Computed values

When Co on Al's site in α-Al2O3 in R-3c is calculated with DD-RSH-CAM, the distance from the Co atom to its nearest neighbour, O (charge -1) is 1.97 Å, the displacement of the Co atom from the lattice site (charge -1) is 0.11 Å, the distance from the Co atom to its nearest neighbour, O (charge -2) is 2.05 Å and the displacement of the Co atom from the lattice site (charge -2) is 0.06 Å.
We ran DFT-HSE06 on the Co_Mg defect in rock-salt magnesium oxide and found that its distance from the Co atom to its nearest neighbour, O (charge -1) is 2.21 Å and its displacement of the Co atom from the lattice site (charge -1) is 0.00 Å.
We ran DFT-HSE06 on the Co_Ti defect in tetragonal BTO (remark: the perfect host is probably unstable at 0 K) and found that its distance from the Co atom to its nearest neighbour, O (charge +3) is 1.69 Å, its displacement of the Co atom from the lattice site (charge +3) is 0.41 Å, its distance from the Co atom to its nearest neighbour, O (charge -1) is 1.78 Å, its displacement of the Co atom from the lattice site (charge -1) is 0.03 Å, its distance from the Co atom to its nearest neighbour, O (charge -2) is 2.09 Å and its displacement of the Co atom from the lattice site (charge -2) is 0.10 Å.
When Co on Zr's site in monoclinic ZrO2 in P21/c is calculated with DD-RSH-CAM, the distance from the Co atom to its nearest neighbour, O (charge +3) is 1.77 Å, the displacement of the Co atom from the lattice site (charge +3) is 0.64 Å, the distance from the Co atom to its nearest neighbour, O (charge +2) is 1.82 Å, the displacement of the Co atom from the lattice site (charge +2) is 0.44 Å, the distance from the Co atom to its nearest neighbour, O (charge 0) is 1.85 Å and the displacement of the Co atom from the lattice site (charge 0) is 0.36 Å.